Simulation summary

With HISS, we obtain for an O vacancy with added H and OH near the interface of amorphous SiO2 on amorphous InGaZnO4 (model 2) (5.7 Å into the amorphous SiO2 from interface 1) (remark: one site in one model; a lower structure may be missing; not checked against measurements) a passivation reaction energy (negative if exothermic) exchanging atoms with H2 molecules and O2 molecules (Fermi level at mid-gap of amorphous InGaZnO4) of -3.91 eV and a passivation reaction energy (negative if exothermic) from H2O (Fermi level at mid-gap of amorphous InGaZnO4) of -1.15 eV.